Crystal  Symmetry  System  Method  Result
CaPtZnSi2  No. 107  spin polarization neglected  DFT (r2SCAN)  density 6.56 g/cm³; cohesive energy 4.30 eV/atom; states at Fermi level 0.33 per eV per atom
Y2OsHg  No. 225  -  r2SCAN+rVV10  density 10.82 g/cm³; cohesive energy 4.82 eV/atom; states at Fermi level 0.50 per eV per atom
Li13Ta4O16F  No. 87  -  hybrid DFT (HSE06)  calculated least direct gap 5.06 eV
YRu2  No. 227  -  DFT (PBE)  volume 17.9 Å³/atom
LaTe  Pm-3m  -  DFT (PBE)  magnetic moment 0.24 μB/atom
Zn4P6ON12  I-43m  ion: Cu, by: interstitial, directions: 1  r2SCAN (on a learned potential's structures, which DFT didn't relax again where its forces were small, with any size correction from that potential's own relaxations)  migration barrier for interstitial Cu 1.11 eV
Ni31Ge5Si7  P321  (0001) surface  RPBE  adsorption energy of C by RPBE 1.57 eV; adsorption energy of O by RPBE 0.24 eV; adsorption energy of C less that of O by RPBE 1.33 eV
Tl3GaS3  No. 2  -  hybrid DFT (HSE06)  calculated band gap 1.89 eV
ThCuZnGe2  I-4m2  -  DFT (r2SCAN)  volume 18.4 Å³/atom
CrO3  No. 40  neutral oxygen vacancy, O-rich  r2SCAN+U  formation energy 0.79 eV
GaSb (strain: +2%)  -  -  VASP (mBJ)  radiative coefficient B 1.11 10⁻¹⁰ cm³/s; log10 of the direct hole Auger coefficient Cp -27.31 cm⁶/s; height of the lowest X or L valley 0.263 eV
Ca5Ag4Si4  No. 71  -  a learned potential, on a structure that the potential relaxed and DFT didn't  volume by a learned potential, on a structure that it relaxed and DFT didn't 22.82 Å³ per atom; formation energy by a learned potential, on a structure that it relaxed and DFT didn't -0.349 eV per atom; energy above rivals by a learned potential, on a structure that it relaxed and DFT didn't 49 meV per atom
TlCuSc2Se4  No. 160  -  DFT (r2SCAN)  magnetic moment 0.00 μB/atom
Cu7Hg2Ga7Cl32  P1  -  DFT (r2SCAN)  volume 25.8 Å³/atom
B2 ScPd  -  -  r2SCAN+rVV10  density 7.11 g/cm³; energy above competing phases -69 meV/atom; cohesive energy 5.23 eV/atom; states at Fermi level 0.59 per eV per atom
TaNBr2  No. 44  -  r2SCAN+rVV10  volume 23.4 Å³/atom